First-principles data

We ran DFT-r2SCAN on cubic Ag7Ir (space group #225) and found that its atomic volume is 16.7 Å³ per atom.

We ran r²SCAN+rVV10+SOC on rhombohedral Zr2B (space group #166) and found that its atomic volume is 16.9 Å³ per atom.

When tetragonal In2SeI4 (space group #139) is calculated with DFT (LDA), the atomic volume is 35.7 Å³ per atom.

We ran AM05 on Mg2STe (space group R3m) (+3% biaxial strain in the (0001) plane) and found that its atomic volume is 29.5 Å³ per atom.

When orthorhombic NiPrB2 (space group #38) is calculated with DFT-r2SCAN (remark: not the ground state), the atomic volume is 14.8 Å³ per atom.

We ran DFT-PBEsol on cubic perovskite YbCsCl3 (uniaxial strain ε = +2.4% along [110]) (remark: doubtful) and found that its atomic volume is 29.9 Å³ per atom.

When orthorhombic K2Cs2H3Br (space group #47) is calculated with PET-MAD-S 1.6 (machine-learned potential), the atomic volume is 33.4 Å³ per atom.

When monoclinic ordered Zr2PSe1.5S0.5 (space group #6) (uniaxial strain ε = -1.5% along [100]) is calculated with rVV10, the atomic volume is 22.3 Å³ per atom.